Computed values

With r²SCAN, we obtain for trigonal WNbCSn [P-3m1, trigonal] a formation energy of -0.10 eV/atom.
With HSE, we obtain for hexagonal Ta2CB [P-6m2, hexagonal] a density of states within about 0.2 eV of the Fermi level of 0.207 states/eV per atom and a mean Fermi velocity of 6.895 10⁵ m/s.
With HISS, we obtain for monoclinic Zr2CoSi2 [C2/m, monoclinic] (ε_[010] = -0.8%, uniaxial) a theoretical band gap of 0.00 eV.
Calculations on tetragonal InBN2 [P-4m2, tetragonal] (ε_[001] = +3%, uniaxial) with DD-RSH-CAM yield a theoretical band gap of 1.59 eV.
Calculations on tetragonal RbKCaH4 [I4mm, tetragonal] with AFQMC yield a cohesive energy of 2.247 eV/atom.
Calculations on CsCl-type potassium hydride [Pm-3m, cubic] (+2.4% biaxial strain parallel to (001)) with r²SCAN (remark: doubtful) yield a mean distance to the nearest neighbour of 2.965 Å, a shortest distance from H to its first shell of neighbours of 2.965 Å and a longest distance from H to its first shell of neighbours of 2.965 Å.
With GGA-PBEsol, we obtain for monoclinic AuBO2 [Cc, monoclinic] a formation energy of -1.37 eV/atom.
Calculations on In5AlP3As3 [P3m1] with GGA-PBEsol yield an elastic constant C13 of 35.67 GPa, an elastic constant C33 of 119.3 GPa, an elastic constant C44 of 27.36 GPa, a Poisson's ratio (Hill average) of 0.289, a Vickers hardness (empirical estimate) of 4.707 GPa and a longitudinal speed of sound in a polycrystal of 4.620 km/s.
With HSE, we obtain for monoclinic Ba4SbI5 [C2/m, monoclinic] a mean electron effective mass of 0.49 m_e.
With GGA-PBEsol, we obtain for orthorhombic CdMgSTe [Pmm2, orthorhombic] (-2.25% biaxial strain parallel to (100)) (remark: doubtful: it relaxed to a cell whose proportions differ from the given one's by over 8%) an energy relative to the unstrained cell of 6.580 meV/atom and a mean in-plane stress, positive in tension of -1.631 GPa.
Calculations on tetragonal manganese gallium selenide [I-4, tetragonal] (-1.2% biaxial strain parallel to (001)) with HSE yield a net magnetic moment of 0.71 μB/atom.
With HSEsol, we obtain for hexagonal HfCu2 [P6/mmm, hexagonal] a lowest optical phonon at the zone centre (negative if imaginary) of 116.5 cm⁻¹.